r2SCAN0 predicts that Hf2TiSiO8 in I-4m2 (remark: doubtful: it includes the strain energy of another functional's geometry) has a mixing energy relative to HfSiO$_4$ and HfTiO$_4$ in the I41/amd structure of 11.77 meV atom⁻¹.